Simulation summary

At the HSE06+D3(BJ) level, HfVPt$_2$Se$_8$ (space group P2/m) (spins alternating (001) planes) (remark: doubtful: it includes the strain energy of another functional's geometry) shows a relative energy vs. FM start of -7.33 meV per V atom.